DFT results

Within HSE06+D3, 1T-hafnium disulphide is found to have an energy of formation of -1.77 eV per atom. Within RPBE, chalcopyrite magnesium silicon arsenide [I-42d] (remark: −0.17 eV on another face) is found to have an adsorption energy of H by RPBE of 0.13 eV.